DFT results

PBEsol gives GeSiO4(001) (#113) (thickness t = 11.2 Å) an ionization potential of 6.4 eV.

HSE06 gives CuYO3(010) (#57) (thickness t = 12.1 Å) an ionization potential of 6.4 eV.

PBEsol predicts that a (110) slab of ZnO (zinc oxide) (#108) (thickness t = 4.5 Å) has an ionization potential of 5.8 eV. In experiments on ZnO (P63mc), the ionisation energy is 7.82 eV (photothreshold).

r2SCAN predicts that the (100) surface of Na2UO4 (Pbam) (11.4 Å film) has an ionization potential of 6.0 eV.

HSE06 predicts that AlFeO4(110) (#109) (thickness t = 8.7 Å) (remark: not the ground state) has an ionization potential of 8.6 eV.

HSE06 predicts that a (11-20) slab of CaZrO3 (calcium zirconate) (#161) (thickness t = 11.3 Å) has an ionization potential of 6.9 eV.

HLE17 gives MoCaBa2O6(010) (#12) (thickness t = 11.7 Å) an ionization potential of 6.4 eV.

HSE06 gives AuCaSb(10-10) (#186) (thickness t = 8.1 Å) an ionization potential of 4.5 eV.

r2SCAN+D3(BJ) predicts that a freestanding sheet of 4H-cadmium bromide (4 layers thick) has an ionization potential of 7.6 eV.

PBEsol predicts that InSeO3F(010) (#2) (thickness t = 12.4 Å) has an ionization potential of 7.0 eV.

r2SCAN gives AgLaOSe(100) (#129) (thickness t = 10.2 Å) an ionization potential of 3.8 eV.

PBEsol+SOC gives a (100) slab of CsGaBr4 (cesium tetrabromogallate) (#62) (thickness t = 12.2 Å) an ionization potential of 6.7 eV.

LDA predicts that a freestanding sheet of CdAg2P2S6 has an ionization potential of 6.3 eV.

PBEsol predicts that the (100) surface of Al5P2As3 (C2) (8.8 Å film) has an ionization potential of 4.8 eV.

HSE06 predicts that a neutral Se monovacancy (V_Se) (site 1 of 4) in a sheet of GaIn7Se8 (32-atom simulation cell) (remark: doubtful) has an ionization potential of 5.7 eV.

HSE06 predicts that AgScSrTe3(100) (#11) (thickness t = 16.2 Å) has an ionization potential of 5.6 eV.

r2SCAN+D3(BJ)-ATM predicts that Sr5S4Se(100) (#12) (thickness t = 18.4 Å) has an ionization potential of 3.5 eV.

HSE06 predicts that Rb4CsBr5(001) (#71) (thickness t = 12.2 Å) has an ionization potential of 6.1 eV.

PBEsol+D3(BJ) predicts that Zn3HgTe4(010) (#8) (thickness t = 4.4 Å) has an ionization potential of 5.4 eV.

HSE06 predicts that a (100) slab of CaO2 (calcium peroxide) (#33) (thickness t = 3.5 Å) has an ionization potential of 6.3 eV.

HSE06 gives a (11-20) slab of Rb2HfF6 (rubidium hexafluorohafnate) (#164) (thickness t = 9.1 Å) an ionization potential of 9.7 eV.

PBEsol predicts that a (100) slab of Li2O (lithium oxide) (#136) (thickness t = 10.7 Å) has an ionization potential of 3.3 eV.

HSEsol predicts that a (11-20) slab of Sr3Bi2 (tristrontium dibismuthide) (#164) (thickness t = 5.6 Å) has an ionization potential of 3.5 eV.

HSE06 gives a freestanding sheet of Sn4Ge4Se5Te3 (#6) (2 layers thick) (remark: doubtful) an ionization potential of 4.3 eV.